Computed values

## Fe2NiSi (space group F-43m)
DFT (r2SCAN) results
distance between nearest iron atoms: 2.44 Å
nearest-neighbour Fe–Ni distance: 2.44 Å
nearest-neighbour Fe–Si distance: 2.44 Å

## Cs₄RbF₆ (space group R3̄c)
DFT (r2SCAN) results
nearest-neighbour Rb–F distance: 2.69 Å
nearest-neighbour Cs–F distance: 2.87 Å

## CaRuIn₅ (space group P4/mmm)
DFT (r2SCAN) results
nearest-neighbour Ru–In distance: 2.76 Å
distance between nearest indium atoms: 2.95 Å
nearest-neighbour Ca–In distance: 3.26 Å

## Gd₂HgO₄ (space group C2/m)
DFT (r2SCAN) results
nearest-neighbour Hg–O distance: 1.99 Å
nearest-neighbour Gd–O distance: 2.25 Å

## Rb2NpSnSe4 (space group P2/m)
r2SCAN+rVV10 results
nearest-neighbour Np–Se distance: 2.80 Å
nearest-neighbour Sn–Se distance: 2.99 Å
nearest-neighbour Rb–Se distance: 3.36 Å

## SrAuAl (space group P213)
DFT (r2SCAN) results
nearest-neighbour Au–Al distance: 2.48 Å
nearest-neighbour Sr–Au distance: 3.28 Å

## Li₁₃Sn₅ (space group P3̄m1)
DFT (r2SCAN) results
nearest-neighbour Li–Sn distance: 2.76 Å
distance between nearest lithium atoms: 2.79 Å

## LaCu₈Zn₄ (space group I4/mmm)
DFT (r2SCAN) results
distance between nearest zinc atoms: 2.42 Å
distance between nearest copper atoms: 2.46 Å
nearest-neighbour Cu–Zn distance: 2.49 Å
nearest-neighbour La–Cu distance: 3.13 Å

## Ca12Zn6In (space group Im-3)
DFT (r2SCAN) results
distance between nearest zinc atoms: 2.53 Å
nearest-neighbour Ca–Zn distance: 3.00 Å
nearest-neighbour Ca–In distance: 3.60 Å

## KNa₂ (space group P6₃/mmc)
DFT (r2SCAN) results
distance between nearest sodium atoms: 3.72 Å
nearest-neighbour K–Na distance: 4.38 Å

## LaCo₂SiC (space group Cmcm)
DFT (r2SCAN) results
nearest-neighbour Co–C distance: 1.77 Å
nearest-neighbour Co–Si distance: 2.41 Å
nearest-neighbour La–C distance: 2.67 Å

## RuIn₃ (space group P4₂/mnm)
DFT (r2SCAN) results
nearest-neighbour Ru–In distance: 2.65 Å

## YFe₆Sn₆ (space group P6/mmm)
DFT (r2SCAN) results
distance between nearest iron atoms: 2.71 Å
nearest-neighbour Fe–Sn distance: 2.71 Å
nearest-neighbour Y–Sn distance: 3.02 Å

## Fe₃Sb(PO₄)₄ (space group Pm)
r2SCAN+U results
nearest-neighbour P–O distance: 1.50 Å
nearest-neighbour Fe–O distance: 1.91 Å
nearest-neighbour Sb–O distance: 2.07 Å

## Ca₆Al₂Sb (space group Immm)
DFT (r2SCAN) results
distance between nearest aluminum atoms: 2.56 Å
nearest-neighbour Ca–Al distance: 3.14 Å
nearest-neighbour Ca–Sb distance: 3.27 Å

## BaZn₂SnBi (space group P4/nmm)
r2SCAN+rVV10 results
nearest-neighbour Zn–Sn distance: 2.61 Å
nearest-neighbour Zn–Bi distance: 2.90 Å
nearest-neighbour Ba–Zn distance: 3.56 Å